With r²SCAN with HSE06's shift, we obtain for amorphous lanthanum silicon hafnium aluminum oxide (La0.62Si0.23Hf0.09Al0.06O1.66) (remark: a learned potential made the glass) a calculated optical gap E_opt from Tauc extrapolation of 5.62 eV and a refractive index at 633 nm of 1.933.

With r²SCAN with HSE06's shift, we obtain for a-Ga-Se-Ge-As (30 at.% Se, 25 at.% Ge and 15 at.% As, balance Ga) (remark: a learned potential made the glass; this method failed a lab check: Tauc gap, between like materials) a calculated optical gap E_opt from Tauc extrapolation of 0.889 eV.

Calculations on amorphous niobium titanium tungsten silicon oxide (Nb0.62Ti0.2W0.11Si0.07O2.42) with r²SCAN+rVV10 (remark: a learned potential made the glass) yield an average cation CN of 5.41, a mean bond distance of 1.919 Å and an energy of formation from the elements of -2.83 eV atom⁻¹.

With r²SCAN+rVV10, we obtain for a-SiCaON (33.9 at.% Si, 4.2 at.% Ca, 41.5 at.% O and 20.4 at.% N) (remark: a learned potential made the glass) a density of 2.680 g/cc, an E-modulus of 118 GPa, an average cation CN of 4.23, a mean bond distance of 1.797 Å and an energy of formation from the elements of -2.31 eV atom⁻¹.

Calculations on amorphous zirconium hafnium lanthanum magnesium oxide (Zr0.36Hf0.26La0.26Mg0.12O1.75) with r²SCAN+rVV10 (remark: a learned potential made the glass) yield a density of 6.566 g/cc, an E-modulus of 119 GPa, an average cation CN of 6.34, a mean bond distance of 2.216 Å and an energy of formation from the elements of -3.65 eV atom⁻¹.

With r²SCAN+rVV10, we obtain for amorphous Si67P23Al10 oxide (remark: a learned potential made the glass) a density of 2.319 g/cc, an E-modulus of 63.1 GPa, an average cation CN of 4.03, a mean bond distance of 1.614 Å and an energy of formation from the elements of -2.82 eV atom⁻¹.

With r²SCAN, we obtain for a-AlYON (21.6 at.% Al, 21.6 at.% Y, 40.3 at.% O and 16.4 at.% N) (remark: a learned potential made the glass) a static relative permittivity of 14.4.

With r²SCAN with HSE06's shift, we obtain for a-AlLaHfON (23.2 at.% Al, 8.9 at.% La, 8.5 at.% Hf, 47.5 at.% O and 11.9 at.% N) (remark: a learned potential made the glass) a calculated optical gap E_opt from Tauc extrapolation of 4.41 eV and a refractive index at 633 nm of 1.976.

With r²SCAN+rVV10, we obtain for amorphous Zn14Hf6Si5Te75 oxide (remark: a learned potential made the glass) a density of 5.536 g/cc, an E-modulus of 48.9 GPa, an average cation CN of 4.21, a mean bond distance of 1.961 Å and an energy of formation from the elements of -1.41 eV atom⁻¹.

Calculations on amorphous Hf84Zr16 oxide with r²SCAN (remark: a learned potential made the glass) yield a static relative permittivity of 19.1.

Calculations on a-S-Si-Ge (33 at.% Si and 17 at.% Ge, balance S) with r²SCAN with HSE06's shift (remark: a learned potential made the glass; this method failed a lab check: Tauc gap, between like materials) yield a calculated optical gap E_opt from Tauc extrapolation of 1.80 eV.

Calculations on amorphous Al45Si32Na23 oxide with r²SCAN (remark: a learned potential made the glass) yield a static relative permittivity of 6.28.